Task: estimate the BEEF-vdW against the same mixture relaxed again result for SrSc34O5N30 (I4/m) (compare: mixture).
Answer: ΔE vs. competing-phase mixture (BEEF-vdW) 30 meV atom⁻¹